{"compound": "trigonal WNbSeSTe2", "space_group": "#156", "system": "1 + 1 superlattice", "method": "r2SCAN+rVV10", "remark": "doubtful", "density of states within about 0.4 eV of the Fermi level [states/eV per atom]": 0.435}
{"compound": "Ti4AlInN2", "space_group": "P-3m1", "system": "2 + 2 superlattice", "method": "GGA-PBEsol", "density of states within about 0.4 eV of the Fermi level [states/eV per atom]": 0.472}
{"compound": "trigonal Ta2WNbS3Te3Se2", "space_group": "#156", "system": "2 + 2 superlattice", "method": "vdW-DF", "density of states within about 0.4 eV of the Fermi level [states/eV per atom]": 0.615}
{"compound": "hexagonal Ni3CuFeY", "space_group": "#187", "method": "DFT-LDA", "density of states within about 0.4 eV of the Fermi level [states/eV per atom]": 0.901, "spin polarisation near the Fermi level [%]": -37.31, "largest spin moment on one atom [μB]": 2.228}
{"compound": "HfScN2", "space_group": "P4/mmm", "system": "1 + 1 superlattice", "method": "GGA-PBEsol", "density of states within about 0.4 eV of the Fermi level [states/eV per atom]": 0.217}
{"compound": "monoclinic PtPdGeSi", "space_group": "#6", "system": "1 + 1 superlattice", "method": "DFT-LDA", "density of states within about 0.4 eV of the Fermi level [states/eV per atom]": 0.266}
{"compound": "TaNbW2Ge2Si6", "space_group": "Pm", "system": "1 + 1 superlattice", "method": "MS2", "density of states within about 0.4 eV of the Fermi level [states/eV per atom]": 0.250}
{"compound": "tetragonal InNi2Ag", "space_group": "#123", "method": "r²SCAN", "density of states within about 0.4 eV of the Fermi level [states/eV per atom]": 0.453}
{"compound": "tetragonal ordered W0.25Mo0.75", "space_group": "#123", "method": "r²SCAN", "density of states within about 0.4 eV of the Fermi level [states/eV per atom]": 0.533}
{"compound": "MoWSi2C4", "space_group": "P3m1", "system": "1 + 1 superlattice", "method": "GGA-PBE", "density of states within about 0.4 eV of the Fermi level [states/eV per atom]": 0.420}
{"compound": "hexagonal LaBaSi4", "space_group": "#191", "method": "r²SCAN", "density of states within about 0.4 eV of the Fermi level [states/eV per atom]": 0.550}
{"compound": "orthorhombic W2FeMnSi4", "space_group": "#25", "system": "1 + 1 superlattice", "method": "PW91", "density of states within about 0.4 eV of the Fermi level [states/eV per atom]": 0.633, "spin polarisation near the Fermi level [%]": 0.76, "largest spin moment on one atom [μB]": 1.162}
{"compound": "Cr3Si-type Nb3Sb", "method": "GGA-PBE", "density of states within about 0.4 eV of the Fermi level [states/eV per atom]": 0.606}
{"compound": "trigonal WTiTa2C2N2", "space_group": "#156", "system": "2 + 2 superlattice", "method": "GGA-PBE", "density of states within about 0.4 eV of the Fermi level [states/eV per atom]": 0.407}
{"compound": "trigonal NbTaHfC3", "space_group": "#156", "method": "GGA-PBE", "density of states within about 0.4 eV of the Fermi level [states/eV per atom]": 0.278}
{"compound": "orthorhombic Ni2Pd2CoMnFe2", "space_group": "#47", "system": "1 + 1 superlattice", "method": "LAK", "density of states within about 0.4 eV of the Fermi level [states/eV per atom]": 0.542, "spin polarisation near the Fermi level [%]": -53.92, "largest spin moment on one atom [μB]": 3.726}